Q: What does r2SCAN+U give for Fe2AgNaO4 (P-3m1)?
A: The volume per atom is 11.6 Å³/atom.